Simulation summary

NiSi in Pnma, Pt-N pair (Pt on Ni's site and N off-centre on a vacant Ni site), MnP type structure, 96-site supercell, 3.27 Å apart, on lattice sites 2.69 Å apart, sharing 1 host neighbour, N beside 3 Si and 1 Ni / r2SCAN meta-GGA / minimum N-Si distance 1.80 Å / off-centre shift of nitrogen relative to its lattice site 1.03 Å